Compound, Space group, Case, Theory, Result
TlLiNaPO₄, I4̄, -, DFT-r2SCAN, m_e* 0.69 m0
MoWO₅, Amm2, under 2 GPa pressure, DFT-r2SCAN, a-axis lattice constant 3.780 angstrom; b 3.736 angstrom; cell length c 12.97 angstrom; density ρ 6.522 g cm⁻³; mean nearest-neighbor separation 1.894 angstrom; avg. NN distance at the W site (6 neighbors) 1.940 angstrom